DFT results

With r2SCAN, we obtain for O3-ScNaO2 a r2SCAN full-QHA average linear CTE at 300 K of 14.4 ppm/°C and a fraction of the positive contribution to thermal expansion canceled by modes with negative Grüneisen parameters at 300 K (r2SCAN) of 0.0 %.